sX-LDA gives monoclinic Al4InAs3Sb2 (Cm, #8) a calculated widest gap near the Fermi level of 1.353 eV and a calculated gap between filled and empty levels of 1.353 eV.
DFT-PBEsol predicts that orthorhombic intermetallic CoPt5 (0 1 0) (Cmmm, #65) (5.8 Å film) has a surface energy of 2.09 J/m2.
BEEF-vdW predicts that monoclinic Ag4TeSe2S3 (C2/m, #12) (remark: doubtful: it includes the strain energy of another functional's geometry) has an energy of mixing from Ag4TeSe5 and Ag4TeS5 in the I4/m structure of 7.070 meV/atom.
optB88-vdW predicts that a neutral Pb vacancy (site 3 of 4) in Pb7Se6Te (R-3m) (42-atom cell, from the pure elements) (remark: doubtful: it includes the strain energy of another functional's geometry) has a formation energy of 2.42 eV.
DFT-PBEsol gives zircon-type CrTmO4 (1 1 0) (5.0 Å film) a work function of 4.96 eV.
HSE12s predicts that the (110) surface of PtCu2Al (F-43m) (6.3 Å film) (remark: doubtful: it includes the strain energy of another functional's geometry) has a surface energy of 1.45 J/m2.
PBEsol+DMFT predicts that the (110) surface of MgRh2Al (P4/mmm) (4.2 Å film) has a largest lasting moment of a d shell in the paramagnet of 0.091 μB, a largest instantaneous moment of a d shell of 1.047 μB and a mass enhancement of the quasiparticles of 1.170.
hybrid DFT (HSE06) predicts that hexagonal intermetallic FeCo9 (P-6m2, #187) has a formation energy of -0.04 eV/atom.